DFT results

[r²SCAN] Cd2 In2 Pt3 in R-3m, #166: density = 12.87 g/cm³, formation energy with respect to competing phases = 24 meV/atom, crystal binding energy relative to isolated atoms = 3.92 eV/atom, density of states at the Fermi energy = 0.23 per eV per atom
[r²SCAN] Si1 Ti3 in P42/n, #86: modulus of rigidity (G) = 72 GPa, modulus of elasticity in tension = 182 GPa